Computed values

## gas-phase dissociation HfCp(OMe)3 → HfCp(OMe)2 + OCH3
ωB97M-V//ωB97X-D3(BJ) results
remark: not checked against measurements
BDE(0 K): 4.85 eV